Computed values

crystal, method, remark, result
orthorhombic SrZrO3 (001) on tetragonal AlInAs2 (112) [zincblende (110)], r²SCAN+rVV10, -, interface separation energy 1.52 J m-2; minimum interfacial distance 1.78 Å; interfacial dipole -1.95 eV
cubic Au (110) on orthorhombic InVO4 (112), r²SCAN+rVV10, this method failed a lab check: work of separation, interface separation energy 1.00 J m-2
cubic BP (110) on hexagonal BeO (11-20), r²SCAN+rVV10, -, interface separation energy 0.286 J m-2; minimum interfacial distance 2.99 Å; interfacial dipole -0.00925 eV
W (100) (Pm-3n) on cubic TaN (100), r²SCAN+rVV10, -, interface separation energy 3.80 J m-2; minimum interfacial distance 2.12 Å; Φ(W) − Φ(TaN) 2.09 eV
CuZn (110)/baddeleyite-structured ZrO2 (−111), r²SCAN+rVV10, this method failed a lab check: a work of adhesion's change between two substrates, "work of interfacial separation per unit area 0.820 J m-2; effective work of adhesion min(W_sep, 2γ_metal) 0.818 J m-2; θ_c 120 degrees"
R-3m CdCl2(0001) on F-43m GaAs(111)B, r²SCAN+rVV10, -, interface separation energy 0.213 J m-2; minimum interfacial distance 2.60 Å; interfacial dipole -0.495 eV
hexagonal WSe2 (0001) on monoclinic ScAl3N4 (010) [wurtzite (11-20)], r²SCAN+rVV10, -, interface separation energy 0.423 J m-2; minimum interfacial distance 3.13 Å; interfacial dipole 0.0917 eV
cubic ZnS (110) on cubic PoO2 (110), r²SCAN+rVV10, -, interface separation energy 1.12 J m-2; minimum interfacial distance 1.96 Å; interfacial dipole 1.81 eV
P-6m2 TaN(10-11) on R-3m LaCuO2(01-12), r²SCAN+rVV10, this method failed a lab check: work of separation, interface separation energy 2.66 J m-2
Fm-3m Rh2P(111) on P63/mmc Ru(0001), r²SCAN+rVV10, -, interface separation energy 3.50 J m-2; minimum interfacial distance 2.42 Å; Φ(Rh2P) − Φ(Ru) -0.364 eV
tetragonal Ta5Ge3 (101) on cubic Al (111), r²SCAN+rVV10, -, interface separation energy 2.89 J m-2; minimum interfacial distance 2.57 Å; Φ(Ta5Ge3) − Φ(Al) -0.203 eV
tetragonal In (101) on rhombohedral SnSb2Te4 (0001), r²SCAN+rVV10, this method failed a lab check: work of separation, interface separation energy 0.444 J m-2
hexagonal Mg (0001) on hexagonal MnBi (10-11), r²SCAN+rVV10, -, interface separation energy 1.21 J m-2; minimum interfacial distance 2.75 Å; Φ(Mg) − Φ(MnBi) 0.341 eV
hexagonal NbSe2 (0001) on tetragonal Ta2Se (001), r²SCAN+rVV10, -, interface separation energy 0.556 J m-2; minimum interfacial distance 3.27 Å; Φ(NbSe2) − Φ(Ta2Se) 2.03 eV
Pt (001)/SrO (001), r²SCAN+rVV10, this method failed a lab check: a work of adhesion's change between two substrates, "work of interfacial separation per unit area 1.34 J m-2; effective work of adhesion min(W_sep, 2γ_metal) 1.34 J m-2; θ_c 118 degrees"
monoclinic MoTe2 (001) on tetragonal LuVO4 (100), r²SCAN+rVV10, this method failed a lab check: work of separation, interface separation energy 0.404 J m-2